DFT results

Q: What does PBEsol give for Be1 Ca1 H1 N1 (No. 156) (remark: without LO-TO splitting)?
A: The ω$_{max}$(Γ) is 1603 cm^-1.

Task: estimate the SevenNet-l3i5 (machine-learned potential) result for Mn$_{3}$Co$_{4}$Sn intermetallic (No. 123) (remark: without LO-TO splitting).
Answer: ω$_{max}$(Γ) 258 cm^-1

Q: What does SevenNet-0 (machine-learned potential) give for Hf$_{5}$Cr intermetallic (No. 65) (remark: doubtful: it relaxed to a cell whose proportions differ from the given one's by over 8%; without LO-TO splitting)?
A: The ω$_{max}$(Γ) is 197 cm^-1.

Q: What does PBEsol give for La$_{3}$Au$_{2}$ intermetallic (No. 139) (remark: without LO-TO splitting)?
A: The ω$_{max}$(Γ) is 107 cm^-1.